DFT results

## InN(11-20)/Ba3MgNb2O9(10-12) heterostructure
r²SCAN+rVV10 with HSE06 band edges results
valence band step from Ba3MgNb2O9 to InN: 1.71 eV
conduction band step from Ba3MgNb2O9 to InN: -1.86 eV

## SrSnO3/PbZr0.75Ti0.25O3 heterojunction (substrate: CaZrO3(001))
a dielectric-dependent hybrid + SOC results
valence band step from PbZr0.75Ti0.25O3 to SrSnO3: -1.59 eV
calculated energy gap of SrSnO3: 4.44 eV
calculated energy gap of PbZr0.75Ti0.25O3: 2.98 eV

## CsBr(110)/PtS2(0001) heterostructure
r²SCAN+rVV10 with HSE06 band edges results
valence band step from PtS2 to CsBr: -0.555 eV
conduction band step from PtS2 to CsBr: 3.81 eV

## Heusler FeCo2Si
r2SCAN results
magnetization M: 1.50 Bohr magnetons per atom
observed: saturation moment per atom 1.48 μB (full Heusler)

## CaBi2Ta2O9 (space group Cmc21)
r2SCAN results
smallest commensurate supercell area on Ge(001) with at most 2% strain: 145 Å²
misfit strain for the best simple lattice match to Ge(001): 4.4 %

## Au(001)/rock salt-structured KBr(110)
r²SCAN+rVV10 results
equilibrium interfacial distance d0: 2.86 Å

## ZrO2/Pt3Hf interface
r²SCAN with HSE06 band edges results
remark: a learned potential made the glass; doubtful
ΦBp: 3.27 eV

## SrHg(100)/YSe(100) interface, lattice match 2
r²SCAN+rVV10 results
work of separation: 0.981 J m⁻²
shortest interfacial contact distance: 3.18 Å
Φ(SrHg) − Φ(YSe): 1.29 eV

## Li(100)/Rh(110) interface, lattice match 3
r²SCAN+rVV10 results
work of separation: 3.13 J m⁻²
shortest interfacial contact distance: 2.46 Å
Φ(Li) − Φ(Rh): -1.57 eV

## La2O2Se(0001) with a Nb3B4(101) overlayer
r²SCAN+rVV10 with HSE06 band edges results
remark: this method failed a lab check: a barrier's change between two metals on one substrate
ΦBn: 1.15 eV
ΦBp: 2.11 eV

## cubic C(111)/CaZn2P2(0001) interface
r²SCAN+rVV10 results
shortest interfacial contact distance: 2.00 Å

## R-3m PtCoO2(01-12) on P42/mnm GeO2(110)
r²SCAN+rVV10 with HSE06 band edges results
remark: this method failed a lab check: a barrier's change between two metals on one substrate
ΦBn: 0.0783 eV
ΦBp: 3.67 eV